DFT results

At the HSE06 ΔSCF on r²SCAN geometries level, osmium substituting for cadmium in CdTe (cadmium telluride) (charge +2, atom: Cd with 4 Te at 2.81 to 2.98 Å, 4.6 Å from the defect) (remark: such values missed their lab check, which had only other elements) shows a change in cadmium 3d binding energy from its perfect-crystal value of 0.53 eV.